{"formula": "(11-20) SrZrPI surface", "sg": "#160", "case": "6.0 Å film", "xc": "r2SCAN meta-GGA", "near-Fermi-level density of states (DOS, window half-width ≈ 0.2 eV) [states/eV per atom]": 0.620}
{"formula": "Ti-Ag compound Ti2Ag", "sg": "#139", "case": "(101) slab, 14.1 Å film", "xc": "DFT (PBEsol)", "near-Fermi-level density of states (DOS, window half-width ≈ 0.2 eV) [states/eV per atom]": 1.015}
{"formula": "Ti-Ta-Nb compound TiTa6Nb2", "sg": "#164", "case": "(10-10) slab, 8.0 Å film", "xc": "r2SCAN meta-GGA", "near-Fermi-level density of states (DOS, window half-width ≈ 0.2 eV) [states/eV per atom]": 1.351}
{"formula": "barium calcium bismuth oxide (Ba2CaBiO6)", "sg": "#148", "case": "(11-20) slab, 12.3 Å film", "xc": "DFT (PBEsol)", "near-Fermi-level density of states (DOS, window half-width ≈ 0.2 eV) [states/eV per atom]": 1.002}
{"formula": "Co2Pt3Ni4", "sg": "C2/m", "xc": "r2SCAN meta-GGA", "near-Fermi-level density of states (DOS, window half-width ≈ 0.2 eV) [states/eV per atom]": 0.829, "spin polarisation near the Fermi level [%]": -69.04, "largest local magnetic moment (spin contribution) [Bohr magnetons]": 2.121}
{"formula": "Hf-Ti-Al compound HfTi2Al2", "sg": "#127", "case": "(100) slab, 3.7 Å film", "xc": "DFT (PBEsol)", "near-Fermi-level density of states (DOS, window half-width ≈ 0.2 eV) [states/eV per atom]": 1.277}
{"formula": "titanium telluride (Ti5Te4)", "sg": "#87", "case": "(101) slab, 6.9 Å film", "xc": "DFT-LDA", "near-Fermi-level density of states (DOS, window half-width ≈ 0.2 eV) [states/eV per atom]": 1.131}
{"formula": "Ta-Co-Al compound TaCo2Al5", "sg": "#139", "case": "(100) slab, 9.7 Å film", "xc": "DFT (PBEsol)", "near-Fermi-level density of states (DOS, window half-width ≈ 0.2 eV) [states/eV per atom]": 0.568, "spin polarisation near the Fermi level [%]": -12.56, "largest local magnetic moment (spin contribution) [Bohr magnetons]": 0.549}
{"formula": "La2AgCu", "case": "(110) film, about 8 Å thick", "xc": "HSE06 hybrid DFT", "near-Fermi-level density of states (DOS, window half-width ≈ 0.2 eV) [states/eV per atom]": 0.858}
{"formula": "VW3CN3", "sg": "P3m1", "case": "(11-20) surface, 5.7 Å film", "xc": "r2SCAN meta-GGA", "near-Fermi-level density of states (DOS, window half-width ≈ 0.2 eV) [states/eV per atom]": 0.497}
{"formula": "(10-10) Y3AsS2 surface", "sg": "#164", "case": "10.2 Å film", "xc": "vdW-DF2", "near-Fermi-level density of states (DOS, window half-width ≈ 0.2 eV) [states/eV per atom]": 0.534}
{"formula": "Zr-Cu compound Zr4Cu3", "sg": "#139", "case": "(101) slab, 12.7 Å film", "xc": "r2SCAN meta-GGA", "near-Fermi-level density of states (DOS, window half-width ≈ 0.2 eV) [states/eV per atom]": 0.771}
{"formula": "zirconium nickel silicide (ZrNiSi)", "sg": "#129", "xc": "TM", "near-Fermi-level density of states (DOS, window half-width ≈ 0.2 eV) [states/eV per atom]": 0.596}
{"formula": "Ta-Co compound TaCo8", "sg": "#139", "xc": "HSE06 hybrid DFT", "near-Fermi-level density of states (DOS, window half-width ≈ 0.2 eV) [states/eV per atom]": 0.387, "spin polarisation near the Fermi level [%]": -0.10, "largest local magnetic moment (spin contribution) [Bohr magnetons]": 1.960}
{"formula": "Nb-Ir compound Nb8Ir", "sg": "#139", "case": "(100) slab, 14.5 Å film", "xc": "r2SCAN meta-GGA", "near-Fermi-level density of states (DOS, window half-width ≈ 0.2 eV) [states/eV per atom]": 0.993}
{"formula": "Y-Au-In compound YAu2In", "sg": "#194", "xc": "SOGGA", "near-Fermi-level density of states (DOS, window half-width ≈ 0.2 eV) [states/eV per atom]": 0.489}
{"formula": "Sc-Au-Zn-Al compound ScAuZnAl", "sg": "#216", "case": "(110) slab, 4.5 Å film", "xc": "HSE06 hybrid DFT", "near-Fermi-level density of states (DOS, window half-width ≈ 0.2 eV) [states/eV per atom]": 0.675}
{"formula": "V-Mo-Ru compound VMoRu", "sg": "#129", "xc": "DFT (PBEsol)", "near-Fermi-level density of states (DOS, window half-width ≈ 0.2 eV) [states/eV per atom]": 0.732, "Hill-averaged shear modulus G_H [GPa]": 109.2, "E_Hill [GPa]": 287.5, "second-order elastic constant C11 [GPa]": 444.8, "second-order elastic constant C12 [GPa]": 163.8, "second-order elastic constant C13 [GPa]": 183.6}
{"formula": "Nb3In", "sg": "P4/mmm", "xc": "r2SCAN meta-GGA", "near-Fermi-level density of states (DOS, window half-width ≈ 0.2 eV) [states/eV per atom]": 0.602}
{"formula": "Ca4Au5In", "sg": "P4/mmm", "case": "(110) surface, 10.1 Å film", "xc": "MS0", "remark": "doubtful", "near-Fermi-level density of states (DOS, window half-width ≈ 0.2 eV) [states/eV per atom]": 0.648}
{"formula": "Ti-Co-Ni-Al compound TiCoNi2Al2", "sg": "#65", "case": "(010) slab, 6.2 Å film", "xc": "optPBE-vdW", "near-Fermi-level density of states (DOS, window half-width ≈ 0.2 eV) [states/eV per atom]": 0.638}
{"formula": "Au-Ag-In compound Au3Ag2In", "sg": "#187", "xc": "r2SCAN meta-GGA", "near-Fermi-level density of states (DOS, window half-width ≈ 0.2 eV) [states/eV per atom]": 0.266}
{"formula": "Pt-Pd compound Pt2Pd", "sg": "#139", "case": "(110) slab, 7.8 Å film", "xc": "r2SCAN meta-GGA", "near-Fermi-level density of states (DOS, window half-width ≈ 0.2 eV) [states/eV per atom]": 1.671}
{"formula": "magnesium yttrium sulfide (MgY2S3)", "case": "(100) slab, about 8 Å thick ({110} on the underlying cubic axes)", "xc": "DFT (PBEsol)", "near-Fermi-level density of states (DOS, window half-width ≈ 0.2 eV) [states/eV per atom]": 0.401}